rev-vdW-DF2 predicts that W2Mo2P5As3 (space group Cm) has a density of states within about 0.4 eV of the Fermi level of 0.221 states/eV per atom. r²SCAN gives a (010)-oriented surface of Cd4HgSeTe4 (space group Cm) (4.5 Å film) an ionization potential of 5.60 eV. r²SCAN predicts that H(O) (4-fold site) in In2Si2O7 (space group Fd-3m) (1 in 28) has a substitution energy of 5.91 eV. r²SCAN predicts that a (010)-oriented surface of Ca3YHf2As6 (space group C2/m) (5.9 Å film) has a surface energy of 1.30 J/m². LDA predicts that neutral Vac(Cu) (12-fold site) in Cu5AlP (space group P4/mmm) (28-atom cell) has a density of states within about 0.4 eV of the Fermi level of 0.330 states/eV per atom. PBEsol+DMFT predicts that wolframite-type NiMoO4 (remark: not the ground state) has a largest lasting moment of a d shell in the paramagnet of 1.780 μB and a largest instantaneous moment of a d shell of 1.849 μB. SevenNet-0 (machine-learned potential) predicts that a neutral Pd vacancy (4-fold site) in Ca2Pd3AuGa4 (space group P-4m2) (30-atom cell, from the pure elements) has a defect formation energy of 1.23 eV. r2SCAN+SOC gives the (10-10) surface of Y3PTe2 (space group P-3m1) (3.6 Å film) (remark: doubtful) a density of states within about 0.2 eV of the Fermi level of 0.636 states/eV per atom.